When tetragonal-phase Hf0.5Zr0.5O2 with space group P42/nmc (on a (111) polar-phase template at +1% epitaxial strain, in its own energetically favored orientation, one Hf16Zr16O64 quasirandom configuration) is calculated with DFT (PBEsol) (remark: not checked against measurements), the ε∞ (mean) is 5.36. When monoclinic (P21/c) Hf0.25Zr0.75O2 with Ba on 6.25% of the cation sites and compensating vacancies on 3.12% of the O sites (stress-free, one quasi-random Zr23Hf7Ba2O62 cell) is calculated with r2SCAN meta-GGA (remark: not checked against measurements), the ε∞ (mean) is 4.74.